Calculated properties

- AgCd15Be8O24 (P1): DFT (r2SCAN) bulk modulus 137 GPa
- glaserite-type K3NaSe2O8 (#164): r²SCAN+rVV10 density 3.29 g/cm³, energy above competing phases -8 meV/atom, cohesive energy 3.88 eV/atom
- HgCu2SiSe2S2 (#5): hybrid DFT (HSE06) computed band gap 1.20 eV
- BiRhSb (#14): DFT (r2SCAN) shear modulus 55 GPa, Young's modulus 139 GPa
- (131) Sc3CO2 surface (#12): DFT (r2SCAN) work function 1.73 eV
- TiSc3O6 (#206): DFT (r2SCAN) volume 11.6 Å³ per atom
- NbTiB4 (#191): DFT (r2SCAN) shear modulus 248 GPa, Young's modulus 573 GPa
- (010) pyroxene-type GaBiO3 surface: DFT (r2SCAN) adsorption energy of whole H2 in r2SCAN -0.07 eV
- GdCN2F (#63): DFT (r2SCAN) largest atomic moment 6.88 μB, magnetisation 0.00 T, lead of parallel spins over the best other order -1 meV per magnetic atom
- Sc2Ba3O6 (#139): r²SCAN+rVV10 computed band gap 2.34 eV
- Ti3Sn2O10 (Cmm2): hybrid DFT (HSE06) computed least direct gap 3.40 eV
- chalcopyrite AlCuTe2: DFT (r2SCAN) elongation of the equilibrium shape 1.22, flatness of the equilibrium shape 1, share of the equilibrium shape on its main form of face 41 %, mean surface energy of the equilibrium shape 0.42 J/m², formation energy of a 5 nm particle -0.330 eV per atom, sphericity of the equilibrium shape 0.92
- Bi4SrO8 (#2): DFT (r2SCAN) net moment 0.00 μB per atom
- (100) G-phase Ni16Mn6Si7 surface: DFT (r2SCAN) surface energy 2.31 J/m²
- (100) perovskite ScLaO3 surface: the study of adsorption in HSE06+D4 (starting from r²SCAN's structures) adsorption energy of F by HSE06+D4 0.324 eV
- Ca2TiWO6 (P21/c): r²SCANh energy of formation -3.01 eV per atom
- (011) Mn2Mg11O13 surface (#71): the study of adsorption in HSE06+D4 (starting from r²SCAN's structures) (remark: on one of two sides that nearly tie) adsorption energy of OH by HSE06+D4 -0.82 eV
- In2SrP2 (#194): r²SCAN+rVV10 shear modulus 38 GPa, Young's modulus 94 GPa
- Mg3Si2Se6 (#163): r²SCAN+rVV10 shear modulus 30 GPa, Young's modulus 75 GPa
- Be8Cd15HgO24 (#1): r²SCANh volume 12.0 Å³ per atom
- Hf2Zr2O (P-3m1), (0001) surface: r²SCAN+rVV10 surface energy 1.25 J/m²
- (12-2) alpha-Sr2CuB2O6 surface: r²SCAN+U surface energy 0.87 J/m²
- (113) Pd5TiGe surface (#123): DFT (r2SCAN) work function 4.88 eV
- Ta2ZrC3 (#12): DFT (r2SCAN) net moment 0.00 μB per atom
- SnAlAgTe4 (#82): HSE06+D3 computed band gap 1.05 eV
- MgHgO2 (R-3m): DFT (r2SCAN) binding energy of a hydrogen-like donor 116.1 meV, orbital radius of a hydrogen-like donor 7.5 Å, static permittivity that screens a point charge 8.1
- OsHf15Ge16 (#8): DFT (PBEsol) net moment 0.00 μB per atom
- TaHfN2 (#12), spin-paired calculation: DFT (r2SCAN) density 14.35 g/cm³, cohesive energy 7.44 eV/atom, states at Fermi level 0.206 per eV per atom
- TiAlN2 (#166), dilute Nb impurity: DFT (r2SCAN) heat of solution of Nb -1.79 eV, heat of solution of Nb at saturation -0.15 eV, change of volume by one atom of Nb 5.8 Å³
- In2S5 (C2/m), (20-3) surface: r²SCAN+rVV10 (remark: perhaps lowered by a distortion) surface energy 0.27 J/m²
- TaSn8Hf7F48 (#139): r²SCAN0 volume 21.0 Å³ per atom
- CaAu (Cmcm): r²SCAN+rVV10 bulk modulus 56 GPa